Calculated properties

| Compound | Case | Functional | Remark | Result |
|---|---|---|---|---|
| near-interfacial V_O defect with one N atom added, a-SiO<sub>2</sub> on a-InGaZnO<sub>4</sub>, model #2 | z = 0.5 Å into amorphous InGaZnO<sub>4</sub>, with z = 0 at interface 2 | HSE06 | one site in one model; this method missed its lab check | isotropic 14N hyperfine parameter at the most spin-polarized atom in charge state +3 29.6 MHz |
| an O vacancy with added NH near the interface of amorphous HfO2 on amorphous In2O3 | 0.0 Å into the amorphous HfO2 from interface 1 | HSE06 | one site in one model; the passivant doesn't stay bonded at the defect; its depth differs with its charge; this method missed its lab check | isotropic 14N hyperfine parameter at the most spin-polarized atom in charge state +3 23.7 MHz |
| Ga vacancy near the interface of Al2O3 on GaN(0001) | 6.1-Å depth in GaN relative to interface 1, (0001) (Ga-polar) GaN face adjoining Al<sub>2</sub>O<sub>3</sub>, bonded to 4 N atoms | HSE06 | one site in one model; this method missed its lab check | isotropic 14N hyperfine parameter at the most spin-polarized atom in charge state -1 18.9 MHz |
| V_O–N complex near the a-Al<sub>2</sub>O<sub>3</sub>/a-InGaZnO<sub>4</sub> interface | z = 0.6 Å into amorphous Al<sub>2</sub>O<sub>3</sub>, with z = 0 at interface 1 | HSE06 | one site in one model; this method missed its lab check | isotropic 14N hyperfine parameter at the most spin-polarized atom in charge state +2 35.5 MHz |
| V_O with NH added, near the amorphous Al<sub>2</sub>O<sub>3</sub>/amorphous InGaZn<sub>4</sub>O<sub>7</sub> interface | z = 0.2 Å into amorphous Al<sub>2</sub>O<sub>3</sub>, with z = 0 at interface 1 | HSE06 | one site in one model; the passivant doesn't stay bonded at the defect; this method missed its lab check | isotropic 14N hyperfine parameter at the most spin-polarized atom in charge state +1 22.0 MHz |
| O vacancy with 2 N in place of 2 O beside it near the interface of amorphous Al2O3 on bixbyite In2O3(001) | at a depth of 0.0 Å from interface 1 in bixbyite In<sub>2</sub>O<sub>3</sub> | HSE06 | one site in one model; this method missed its lab check | isotropic 14N hyperfine parameter at the most spin-polarized atom in charge state +3 15.4 MHz |
| V_O–N complex near the a-HfO<sub>2</sub>/a-InGa<sub>3</sub>Zn<sub>2</sub>O<sub>8</sub> interface | z = 0.1 Å into amorphous HfO<sub>2</sub>, with z = 0 at interface 2 | HSE06 | one site in one model; its depth differs with its charge; this method missed its lab check | isotropic 14N hyperfine parameter at the most spin-polarized atom in charge state +4 44.3 MHz |